DFT results

the Bethe-Salpeter equation (on r²SCAN's bands, from G0W0's gap), with any spin-orbit correction gives Li2 Mg1 Nb3 O8 Ta1 [R-3m, no. 166] (gap: G0W0) a lowest bright exciton energy (incl. any SOC shift) of 2.32 eV.

r²SCAN+rVV10 predicts that Ca1 Na1 S3 Tm1 [Imm2, no. 44] (temperature: 300) has a lattice thermal conductivity along the most conductive direction at 300 K (BTE, r2SCAN) of 9.27 W m⁻¹ K⁻¹, an isotropic average of the lattice thermal conductivity tensor at 300 K without isotopic disorder (phonon Boltzmann equation, r2SCAN meta-GGA) of 6.99 W m⁻¹ K⁻¹, a τ_4ph⁻¹/τ_tot⁻¹ for heat-carrying modes (r2SCAN-BTE, T = 300 K) of 9.9 %, a thermal-conductivity-weighted median phonon mean free path at 300 K from r2SCAN BTE calculations of 51.1 nm, a lattice thermal conductivity along the a axis at 300 K from the Boltzmann transport equation with r2SCAN of 7.28 W m⁻¹ K⁻¹ and a lattice thermal conductivity along the b axis at 300 K (BTE, r2SCAN) of 9.27 W m⁻¹ K⁻¹.